In4Se3S (R3m) / r2SCAN+rVV10 / net moment 0.00 μB per atom
chalcopyrite In0.5Ga0.5P / HSE06 hybrid DFT / net moment 0.00 μB per atom
In5SnSb3Te (P1) / r2SCAN meta-GGA / net moment 0.00 μB per atom
Pb2Bi2Se5 (P-3m1) / r2SCAN+rVV10 / net moment 0.00 μB per atom
AgSnF6 (P-1) / r2SCAN meta-GGA / net moment 0.00 μB per atom
Mg3 O11 Ta6 (P-3m1) / r2SCAN+rVV10 / net moment 0.00 μB per atom
C3 Cr2 V2 (C2/m) / r2SCAN meta-GGA / net moment 0.00 μB per atom
Cu1 Ga1 Hg2 S4 (I-4) / r2SCANh / net moment 0.00 μB per atom
Sc4Ir2Pt (Fd-3m) / r2SCAN meta-GGA / net moment 0.00 μB per atom
Ag1 Al2 Cu1 S4 (I-42m) / r2SCAN+rVV10 / net moment 0.00 μB per atom
Zr6CoAl2 (P-62m) / r2SCAN meta-GGA (remark: the magnetic order is undecided) / net moment 0.14 μB per atom
C2 O1 Ta3 (C2/m) / r2SCAN meta-GGA / net moment 0.00 μB per atom
Ga2 Se5 Sn2 (Pna21) / r2SCAN meta-GGA / net moment 0.00 μB per atom
Al1 Ga1 Mg1 S4 (I-4) / r2SCAN meta-GGA / net moment 0.00 μB per atom
FeB-type YPt (Pnma) / optB86b-vdW / net moment 0.00 μB per atom
ordered YSe0.2S0.8 (I4/m) / r2SCAN meta-GGA / net moment 0.00 μB per atom